Simulation summary

compound, space group, case, method, remark, defect formation energy [eV]
VCl2I, Amm2, "neutral I antisite on the Cl site (site 2 of 3), relative to the pure elements, supercell of 32 atoms", HSE06+D3(BJ), doubtful: it includes the strain energy of another functional's geometry, 0.78
Pt3Ag2, P1, "neutral Ag vacancy defect (site 3 of 4), in the platinum-rich limit, using a cell of 30 atoms", r²SCAN, -, 1.14
Ca2CdAs2, Cmc2_1, "neutral As vacancy defect (6-fold site), relative to the pure elements, supercell of 30 atoms", HSE06, doubtful: it includes the strain energy of another functional's geometry, 2.87
Y2Pt4NiAl3, P-4m2, "neutral Al vacancy defect (8-fold site), relative to the pure elements, supercell of 30 atoms", r2SCAN+SOC, -, 2.38
Y4AgSeS2, P2/m, "neutral Ag antisite on the Se site, relative to the pure elements, supercell of 32 atoms", MACE-MPA-0 (machine-learned potential), -, 3.32
ordered MoS1.5Te0.5, Pmc2_1, "neutral S vacancy defect (site 3 of 3), relative to the pure elements, supercell of 24 atoms", TM, doubtful: it includes the strain energy of another functional's geometry, 3.37
YScCu, P4/nmm, "neutral Cu vacancy defect, relative to the pure elements, supercell of 24 atoms", SCAN+rVV10, doubtful: it includes the strain energy of another functional's geometry, 1.43
Cu4ZnAl3, Pmma, "neutral Cu vacancy defect (site 1 of 2), relative to the pure elements, supercell of 32 atoms", rMS-RPBEl, doubtful: it includes the strain energy of another functional's geometry, 0.54
ScTl2InBr6, R3, "neutral Sc antisite on the Tl site (site 2 of 2), relative to the pure elements, supercell of 30 atoms", MACE-MPA-0 (machine-learned potential), -, -0.62
La5Pt2Sn, Fmmm, "neutral La antisite on the Pt site (site 1 of 2), relative to the pure elements, supercell of 32 atoms", HSE06, doubtful: it includes the strain energy of another functional's geometry, 3.87
Rh3Ni2, I4/mmm, "neutral Rh vacancy (next to 4 Ni and 8 Rh), 25-atom cell, Ni-rich", r²SCAN, -, 1.74
LaNi8P2, C2/m, "neutral Ni vacancy (next to 9 Ni and 2 P), 33-atom cell, from the pure elements", PBEsol, -, 1.37